First-principles data

1. ZnGeO3 ilmenite, shear strain of +4.5% between the [1-100] and [0001] directions: DFT (LDA) (remark: doubtful) hole effective mass mh* harmonically averaged over directions 2.300 mₑ
2. N [Immm]: DFT (LDA) (remark: doubtful: it relaxed to a cell whose proportions differ from the given one's by over 8%) hole effective mass mh* harmonically averaged over directions 4.784 mₑ
3. CoGa2Al6 [P-62m]: DFT-HSE06 heat of formation -0.12 eV/atom
4. AgSnCl3 [P1]: DFT-PBEsol Voigt–Reuss–Hill shear modulus 2.81 GPa, Hill-averaged Young's modulus 7.86 GPa, Voigt-Reuss-Hill Poisson ratio ν_VRH 0.399, polycrystalline longitudinal elastic wave velocity vl 2.133 km s⁻¹, shear sound speed (polycrystalline) 0.876 km s⁻¹
5. Y2CoPt [P4/mmm]: SevenNet-l3i5 (machine-learned potential) V/N 20.4 A^3/atom
6. FrAg2CuS2 [C2/m]: DFT-HSE06 bulk modulus B 13 GPa
7. YInIr2O7 [Imma]: DFT-r2SCAN unit cell dimension a 7.009 Å, lattice parameter b 7.248 Å, c 10.07 Å, crystallographic density Dx 9.092 g/cm3, mean nearest-neighbour distance 2.027 Å
8. ZrIr6Al [P4/mmm], -1% axial strain in the [001] direction: r2SCAN+SOC V/N 14.8 A^3/atom
9. C8H18N2S4 [C2/m]: SevenNet-l3i5+D3(BJ) (machine-learned potential) (remark: doubtful: it relaxed to a cell whose proportions differ from the given one's by over 8%) heat of formation -0.16 eV/atom
10. SiF4 [C2/c]: rev-vdW-DF2 heat of formation -3.16 eV/atom
11. C14H8O2 [P21/c]: HSE06+D3(BJ) theoretical direct band gap 3.729 eV, hole effective mass mh* harmonically averaged over directions 3.785 mₑ
12. Sc5CoGa4 [P4/mmm], -1% isotropic strain within the (001) plane: DFT-PBEsol average in-plane stress (tensile positive) -0.627 GPa
13. PbCd2ZnSe4 [P1], P1 atomic arrangement with 54% mixed pairs: DFT-HSE06 V/N 28.0 A^3/atom
14. Hg2ZnSSe2 [Cmc21]: PET-MAD-S 1.6 (machine-learned potential) heat of formation -0.47 eV/atom
15. AgS2TaO7 [Cmcm]: G0W0+BSE binding energy of the lowest Q = 0 exciton 0.802 eV, R(589 nm) 11.00 %, refractive index n (λ = 589 nm) 1.993
16. RbCuCoTe2 [I-4m2]: HSE12 net spin moment 0.60 Bohr magnetons per atom